BiNbReO$_6$(11$\bar{2}$3) (R3); r²SCAN; surface energy γ 0.72 J/m²